Task: estimate the PBE0-D3(BJ)//ωB97X-D3(BJ) result for the unimolecular gas-phase decomposition of TaO(NH$_{2}$)$_{2}$ to TaO(NH$_{2}$) + NH$_{2}$ (remark: not checked against measurements).
Answer: bond dissociation energy at 0 K 4.61 eV

Q: What does DFT-LDA give for monoclinic (P21/c) Hf0.75Zr0.25O2 with Ga on 6.25% of the cation sites and compensating vacancies on 1.56% of the O sites (stress-free, one quasi-random Hf23Zr7Ga2O63 cell) (remark: not checked against measurements)?
A: The smallest of the three pseudocubic lattice parameters is 5.058 angstrom, the intermediate pseudocubic lattice constant is 5.119 angstrom and the pseudocubic long-axis length is 5.228 angstrom.

Q: What does RPBE//rev-vdW-DF2 give for CH$_{3}$NH(a) → CH$_{2}$NH(a) + H(a) on the Al-terminated (110) face of Al$_{3}$Ti?
A: The E$_{TS}$ − E$_{IS}$, with the adsorbed reactant as initial state is 1.73 eV.

Task: estimate the ωB97X-D3(BJ) result for the gas-phase insertion pathway from SiH$_{2}$Cl$_{2}$ + SiF$_{2}$ to SiHCl$_{2}$SiHF$_{2}$.
Answer: 298 K reaction entropy at 1 bar -157.0 J/(mol K) and ZPE correction to ΔH$_{rxn}$ 6.9 kJ mol⁻¹

Task: estimate the B2GP-PLYP-D3(BJ)//ωB97X-D3(BJ) result for the CBr⁻ + H dissociation channel of electron attachment to an isolated CHBr molecule (remark: not checked against measurements; a ground state's spin is unsure).
Answer: thermodynamic energy threshold E$_{thr}$ at 0 K 1.86 eV

Q: What does RPBE//rev-vdW-DF2 give for SiCl on (010)-oriented NiSi with a mixed Ni/Si terminating layer (crystal axes chosen so that b < a < c) (remark: the same calculation in rev-vdW-DF2 missed its lab check)?
A: The formation energy w.r.t. SiH$_{4}$(g) + HCl(g) + H$_{2}$(g) is -1.42 eV.

Q: What does r2SCAN on rescaled PBEsol geometries give for a suspended (111)-oriented film, 1.81 nm in thickness, of Pt (platinum) (space group Fm-3m) (8 monolayers, 300 K, transport along [1-21]) (remark: not checked against measurements)?
A: The ballistic-limit G/W is 40.5 G₀/nm, the ballistic conductance normalised to cross-sectional area is 1.72 ×10¹⁵ S/m², the per-area ballistic conductance ratio (G/A)/(G/A)_bulk is 0.837 and the fraction of bulk conductivity at the same constant scattering time is 0.720.

Task: estimate the r²SCAN result for Cu_Ni at the Σ3 (111)[1-10] STGB in CsCl-type NiAl (solute swapped for a Ni atom 2.6 Å from the plane of the boundary, one per 0.57 nm² of boundary area) (remark: not checked against measurements).
Answer: segregation energy relative to a substitutional site in bulk NiAl (negative = favorable segregation) -0.02 eV